Computed values

pristine (10-10) surface of wurtzite ZnO, ordered monolayer of the alcohol C8H18O (R-OH → RO* + H*, R = octyl, H* on a surface anion), 4.47 molecules per nm², 3 per cell | optB88-vdW on rev-vdW-DF2 geometries (remark: not checked against measurements; protons moved, so the layer isn't quite the equation's product) | monolayer formation energy per molecule from the uncoated substrate and the vapor (negative values favorable): -2.29 eV